First-principles data

one Ne atom on free-standing pristine monolayer InSe
functional: r2SCAN+rVV10
remark: r2SCAN+rVV10 missed its lab check on the few such cases measured
ΔE<sub>TS</sub> for permeation (vs. free gas): 2.26 eV
E<sub>ad</sub> at the equilibrium physisorption distance (negative means bound): -0.052 eV
energy at the in-pore minimum relative to the free gas: 0.81 eV
diffusion barrier through the sheet, starting from the physisorption site: 2.31 eV
barrier E<sub>b</sub> from the well in the pore to the highest-energy point of the transit: 1.44 eV

isolated N<sub>2</sub> molecule on an unsupported 1H-MoS<sub>2</sub> monolayer containing a one-ring hole (three Mo columns and three S columns removed)
functional: r2SCAN+rVV10
remark: r2SCAN+rVV10 missed its lab check on the few such cases measured; the empty sheet may be in a higher spin state; one such state, which may not be the lowest
energy relative to the free gas when chemisorbed: -0.94 eV